DFT results

pristine (0001) facet of h-La2O3, reaction La* + 3 HCl(g) + PMe3(g) → La vacancy holding 3 H + LaCl3(PMe3)(g) at a top La atom (originally bonded to 6 O), surface unit cell of 1.20 nm²; ωB97M-V//r2SCAN+rVV10 (remark: not checked against measurements); total reaction energy per atom removed: -2.15 eV
ScF3(100) at its fivefold site, reaction Sc* + 3 F* + 3 CH3SH(g) → Sc vacancy + Sc(SCH3)3(g) + 3 HF(g) at a top Sc atom (originally bonded to 5 F), surface unit cell of 1.62 nm²; r2SCAN+rVV10 (remark: this method missed its lab check on which materials etch; includes a rearrangement of the surface; the vacancy's form may be peculiar to r2SCAN+rVV10); total reaction energy per atom removed: 8.21 eV